Calculated properties

PBEsol on HSE06 geometries gives Cu_Hf in monoclinic hafnium oxide [No. 14] (charge -1, spin 1, about C1 symmetry, nucleus: Cu with 6 O at 1.92 to 2.31 Å, part of the defect and with the most spin) (remark: transition-metal guests' couplings missed their lab check; the ground state is unsure; much of the isotropic part may be the PAW potential's error; the orbital term is left out, and may be large) an isotropic ⁶³Cu HFCC of -178 MHz.
PBEsol on HSE06 geometries predicts that Cu_Si in diamond cubic silicon [No. 227] (charge 0, spin 1/2, about Cs symmetry, nucleus: Cu with 4 Si at 2.28 to 2.37 Å, part of the defect, 2.37 Å from the atom with the most spin) (remark: transition-metal guests' couplings missed their lab check; not the lowest state that a search found; not HSE06's ground state; a mean over unlike nuclei or directions; may be spin-contaminated; sensitive to the k-mesh; much of the isotropic part may be the PAW potential's error; rough, as it's sensitive to the k-mesh; the orbital term is left out, and may be large) has an isotropic ⁶³Cu HFCC of -21.1 MHz.
HSE06 predicts that Cu_Ti in anatase (titanium dioxide) (charge +2, spin 5/2, about Cs symmetry, nucleus: Cu with 6 O at 1.93 to 2.01 Å, part of the defect and with the most spin) (remark: transition-metal guests' couplings missed their lab check; a lower, rearranged state exists; much of the isotropic part may be the PAW potential's error; the orbital term is left out, and may be large) has an isotropic ⁶³Cu HFCC of -142 MHz.
r²SCAN on HSE06 geometries predicts that a nearest-neighbor Al_Si–Cu_i pair in α-quartz silica (charge -1, spin 1/2, about C2 symmetry, nucleus: Cu with 2 O at 2.07 Å and 1 Si at 2.30 Å, part of the defect and with the most spin) (remark: transition-metal guests' couplings missed their lab check; this charge is never the stable one; much of the isotropic part may be the PAW potential's error; the orbital term is left out, and may be large) has an isotropic ⁶³Cu HFCC of 3395 MHz.
r²SCAN on HSE06 geometries gives Cu_Si in zincblende Si0.5Ge0.5 (an ordered alloy, charge -2, spin 1/2, about Cs symmetry, nucleus: Cu with 4 Ge at 2.32 to 2.36 Å, part of the defect, 2.36 Å from the atom with the most spin) (remark: transition-metal guests' couplings missed their lab check; much of the isotropic part may be the PAW potential's error; the orbital term is left out, and may be large) an isotropic ⁶³Cu HFCC of -40.8 MHz.
r²SCAN on HSE06 geometries predicts that a nearest-neighbor Cu_Zn–V_Zn pair in wurtzite zinc oxide [No. 186] (charge -2, spin 1/2, about Cs symmetry, nucleus: Cu with 4 O at 1.82 to 2.08 Å, part of the defect and with the most spin) (remark: transition-metal guests' couplings missed their lab check; much of the isotropic part may be the PAW potential's error; the orbital term is left out, and may be large) has an isotropic ⁶³Cu HFCC of 68.5 MHz.
HSE06 predicts that Cu_i in α-alumina (charge 0, spin 1/2, about C1 symmetry, nucleus: Cu with 6 O at 2.01 to 2.35 Å and 2 Al at 2.12 to 2.28 Å, part of the defect, 2.12 Å from the atom with the most spin) (remark: transition-metal guests' couplings missed their lab check; this charge is never the stable one) has an isotropic ⁶³Cu HFCC of 2693 MHz and a ⁶³Cu anisotropic hyperfine constant b (A∥ = a + 2b) of 67.0 MHz.
r²SCAN on HSE06 geometries predicts that Cu on Zr's site in monoclinic ZrO2 [P21/c] (charge -2, spin 1/2, about C1 symmetry, nucleus: Cu with 4 O at 1.91 to 2.10 Å, part of the defect and with the most spin) (remark: transition-metal guests' couplings missed their lab check; much of the isotropic part may be the PAW potential's error; the orbital term is left out, and may be large) has an isotropic ⁶³Cu HFCC of -299 MHz.